Calculated properties

DFT (PBEsol) gives CoPd₄Al₅(110) surface (space group P4/mmm) (film thickness 8.5 Å) a work function of 4.81 eV. HSE06 hybrid DFT gives BaCu₂Si(101̄0) surface (space group P6₃/mmc) (film thickness 7.2 Å) a work function of 2.53 eV. HSE06 hybrid DFT gives CaCu₂Si(112̄0) surface (space group R3̄m) (film thickness 6.1 Å) a work function of 4.10 eV. HSE06 hybrid DFT gives the (100) surface of BaIrCu (space group C2/m) (21.2 Å film) a work function of 2.33 eV. DFT (PBEsol) predicts that the (11-20) surface of CaLa2P (space group R-3m) (6.0 Å film) has a work function of 2.73 eV. DFT (PBEsol) predicts that the (11-20) surface of Sc2AuGa3 (space group P3m1) (6.5 Å film) has a work function of 4.32 eV. HISS predicts that Zr₂AuAg(100) surface (space group I4/mmm) (film thickness 4.2 Å) has a work function of 3.62 eV. r2SCAN meta-GGA gives MnCoPtGa(110) surface (space group F4̄3m) (film thickness 4.2 Å) a work function of 4.55 eV. HLE17 gives the (110) surface of OsRuP4 (space group P2/m) (5.0 Å film) (remark: doubtful) a work function of 5.69 eV. BEEF-vdW predicts that arsenic substituting for sulfur (next to 1 Hf and 2 Zr) in a sheet of HfZrTaS₆ (1/18 substitution) has a work function of 5.55 eV. vdW-DF3-opt2 predicts that the (100) surface of Ti5In2Bi (space group I4/mmm) (10.4 Å film) has a work function of 4.22 eV. mBEEF predicts that a (010) film of MgNi₅ (film thickness ~11 Å) (remark: doubtful) has a work function of 4.59 eV. DFT (PBEsol) predicts that a (110) film of PdSn (film thickness ~10 Å) has a work function of 4.47 eV. DFT (PBEsol) predicts that BaSrZnAl(112̄0) surface (space group R3m) (film thickness 4.5 Å) has a work function of 2.74 eV. N12 predicts that ordered Hf₀.₅Zr₀.₅As₀.₅P₀.₅(112̄0) surface (space group R3m) (film thickness 7.3 Å) has a work function of 3.60 eV. HSE06 hybrid DFT gives Sc₂BiSe(101̄0) surface (space group R3̄m) (film thickness 5.7 Å) a work function of 3.54 eV. r²SCAN+SOC gives the (110) surface of Ca2PtPd (space group Fm-3m) (9.7 Å film) a work function of 3.04 eV. DFT-LDA gives the (110) surface of NbP2 (space group C2/m) (12.0 Å film) a work function of 5.28 eV. DFT (PBEsol) predicts that TiW₂CrN₂(110) surface (space group P4mm) (film thickness 8.4 Å) has a work function of 4.01 eV. r2SCAN meta-GGA gives the (100) surface of YCo2P2 (space group P4/nmm) (5.8 Å film) a work function of 4.09 eV. HISS predicts that W₄Cr₅(110) surface (space group I4/mmm) (film thickness 12.6 Å) has a work function of 5.22 eV. DFT (PBEsol) gives MnFe₄Al₃(110) surface (space group P4/mmm) (film thickness 9.9 Å) a work function of 4.79 eV. DFT (PBEsol) gives ZnGa₄Al₅(110) surface (space group P2/m) (film thickness 4.1 Å) (remark: doubtful) a work function of 4.22 eV. r²SCAN+SOC gives BaRh₂In(101̄0) surface (space group R3̄m) (film thickness 8.0 Å) a work function of 3.32 eV. DFT (PBEsol) predicts that Co₂Ni₂Cu₃(101̄1) surface (space group R3̄m) (film thickness 8.5 Å) has a work function of 4.73 eV. DFT (PBEsol) gives CrMoCN(112̄0) surface (space group P3̄m1) (film thickness 4.1 Å) a work function of 4.32 eV. r2SCAN meta-GGA predicts that Zr₃Rh₂PdAl₃(101̄0) surface (space group P6̄2m) (film thickness 12.3 Å) has a work function of 3.88 eV. r²SCAN+SOC predicts that CaScZnGa(110) surface (space group F4̄3m) (film thickness 9.7 Å) has a work function of 3.21 eV. TM predicts that RhPtPd₄(001) surface (space group C2/m) (film thickness 12.6 Å) has a work function of 4.90 eV. r²SCAN+SOC gives RuPtP(110) surface (space group F4̄3m) (film thickness 15.7 Å) a work function of 4.88 eV. HSE12s predicts that ZrAuIn(110) surface (space group F4̄3m) (film thickness 11.3 Å) has a work function of 4.16 eV. DFT (PBEsol) gives WCoPt₂(100) surface (space group I4/mmm) (film thickness 5.7 Å) a work function of 5.25 eV.